First-principles data

## beta-Ga2Se3 (Cc)
r2SCAN+rVV10 results
crystallographic density D$_{x}$: 5.07 g/cm^3
formation energy ΔE$_{cp}$ relative to the most competing phases: -24 meV/atom
cohesion energy: 3.51 eV per atom
measured: Ga2Se3 (phase not stated): cohesive energy 3.37 eV per atom (heats of formation)